Q: What does DFT-PBE give for rock salt rubidium bromide ((110) plane strained biaxially by -1.5%)?
A: The theoretical bandgap is 4.21 eV.
Experimentally, unstrained RbBr (rock salt, Fm-3m) has a band gap of 7.2 eV (mostly low-temperature values).

Q: What does HSE06@PBE give for InGaAl2Se6 [Cm, no. 8]?
A: The theoretical bandgap is 2.18 eV.

Q: What does HSE06@PBE give for CuPt-ordered GaAlAs2 [R3m] (-4.5% uniaxial strain along [0001])?
A: The theoretical bandgap is 1.07 eV.

Q: What does PW91 give for aluminium vanadate [I-4m2, no. 119] ((100) plane strained biaxially by -0.5%)?
A: The theoretical bandgap is 0.51 eV.

Task: estimate the rVV10 result for Cu5Ni2Pt [Pm] (at 6 GPa).
Answer: theoretical bandgap 0.00 eV

Task: estimate the revPBE result for Ta6BSi2 [P-62m, no. 189].
Answer: theoretical bandgap 0.00 eV

Q: What does rev-vdW-DF2 give for AlB3N4 [C2/m]?
A: The theoretical bandgap is 2.77 eV.

Q: What does HSE06@PBE give for ordered W0.75Mo0.25O3 [Pmm2, no. 25] ((001) plane strained biaxially by -1.5%)?
A: The theoretical bandgap is 2.02 eV.

Task: estimate the HSE06@PBE result for Li2Sn2O5 [Ccc2, no. 37] (+1.5% [010] uniaxial strain, lateral dimensions fixed).
Answer: theoretical bandgap 3.54 eV

Task: estimate the DFT (r2SCAN) result for ordered Sn0.125Si0.375Ge0.5 [R3m, no. 160] ((0001) plane strained biaxially by -2.25%).
Answer: theoretical bandgap 0.00 eV

Q: What does PBE+D3(BJ) give for AlB2N2P [Cm] (+1% biaxial strain in the (001) plane, other dimensions held)?
A: The theoretical bandgap is 0.29 eV.

Task: estimate the HSE06@PBE result for BeIBr [Ima2, no. 46].
Answer: theoretical bandgap 5.44 eV

Task: estimate the HSEsol result for SnGe2S3 [P4/mmm, no. 123] (remark: doubtful: the step to a band edge, which was taken from another method's bands, may not hold here).
Answer: theoretical bandgap 0.00 eV

Q: What does HSE06@PBE give for Ge2CO6 [C2, no. 5] ((001) plane strained biaxially by -0.8%)?
A: The theoretical bandgap is 5.70 eV.

Task: estimate the DFT (LDA) result for w-BN [P63mc].
Answer: theoretical bandgap 4.95 eV
As measured, BN (hexagonal, P63/mmc) has a band gap of 6.4 eV (approximate).

Q: What does mBJ give for Pb2SnHf3O9 [P4/mmm, no. 123]?
A: The theoretical bandgap is 3.11 eV.

Task: estimate the DFT-PBEsol result for ordered AlSb0.75P0.25 [P-43m, no. 215].
Answer: theoretical bandgap 0.79 eV

Q: What does hybrid DFT (HSE06) give for BaPbHf2O6 [Pm]?
A: The theoretical bandgap is 4.95 eV.

Task: estimate the HSEsol result for a sheet of WTe2 (remark: doubtful: the step to a band edge, which was taken from another method's bands, may not hold here).
Answer: theoretical bandgap 1.74 eV

Q: What does DFT-PBEsol give for lithium thioantimonite [R3c, no. 161]?
A: The theoretical bandgap is 2.38 eV.

Task: estimate the revTPSS result for C15 ZrV2 [Fd-3m, no. 227].
Answer: theoretical bandgap 0.00 eV
When ZrV2 (Fd-3m) is measured, the band gap is 0 eV (a metal, no gap).

Q: What does DFT-PBE give for Sc2AlBN4 [Pm, no. 6]?
A: The theoretical bandgap is 0.28 eV.

Task: estimate the B3LYP result for RbKNb2O6 [P4/mmm] (-1.6% uniaxial strain along [001]).
Answer: theoretical bandgap 3.15 eV

Task: estimate the DFT (LDA) result for ordered NiAs0.5Sb0.5 [Cm, no. 8].
Answer: theoretical bandgap 0.00 eV